First-principles data

a-InZnO (In:Zn = 5:1), O atom (of those within 4 Å) whose 1s level changes most at an O vacancy holding one H (charge +1) by LAK on r2SCAN geometries (remark: such values missed their lab check; a learned potential made the glass; some sites include a lasting rearrangement of the glass) -> absolute value of C_Q(¹⁷O), averaged over 21 sites 2.70 MHz, smallest absolute ¹⁷O quadrupole coupling constant C_Q among 21 sites 1.09 MHz, unsigned ¹⁷O QCC (C_Q), max. over 21 sites 5.19 MHz, standard deviation (1σ) of the magnitude of the ¹⁷O quadrupolar coupling constant C_Q over 21 sites 1.28 MHz, average magnitude of C_Q = e²qQ/h for ¹⁷O over the 8 sites with a bonding environment of 3 In and 1 Zn 2.96 MHz, ¹⁷O NQCC magnitude abs(C_Q), averaged over the 9 sites where it is bonded to 4 In 1.85 MHz
a-InGaO (In:Ga = 1:2), hydroxyl's O at interstitial H (charge -1; with two electrons trapped on metals) by LAK on r2SCAN geometries (remark: such values missed their lab check; a learned potential made the glass; some sites may ionize in a larger cell; some sites aren't minima in HSE06; most sites include a lasting rearrangement of the glass; most sites are probably less stable than at charge +1) -> absolute value of C_Q(¹⁷O), averaged over 33 sites 5.83 MHz, smallest absolute ¹⁷O quadrupole coupling constant C_Q among 33 sites 2.79 MHz, unsigned ¹⁷O QCC (C_Q), max. over 33 sites 7.11 MHz, standard deviation (1σ) of the magnitude of the ¹⁷O quadrupolar coupling constant C_Q over 33 sites 1.07 MHz, ¹⁷O NQCC magnitude abs(C_Q), averaged over the 6 sites where it is bonded to 2 Ga 6.42 MHz, ¹⁷O NQCC magnitude abs(C_Q), averaged over the 4 sites where it is bonded to 2 In 6.12 MHz